triclinic Ni2O(SO4)2·9H2O in P1 by HSE06+D3 => formation energy per atom -1.1 eV atom⁻¹
monoclinic C6H2O2N4Se9S2 in C2 by G₀W₀@r2SCAN, before the exciton => calculated QP gap Eg (G₀W₀, no e–h interaction) 2.40 eV